Computed values

Formula & Symmetry & Case & Theory & e²qQ/h for ¹⁷O [MHz] & Voronoi spin population of the atom [electrons] \\
\hline
monoclinic HfO2 & P21/c & Si on Hf's site next to W on Hf's site, charge 0, spin 1, about C1 symmetry, nucleus: O with 1 W at 2.03 Å and 2 Hf at 2.03 to 2.12 Å, 2.03 Å from the atom with the most spin & r2SCAN on HSE06 geometries & -2.82 & 0.079 \\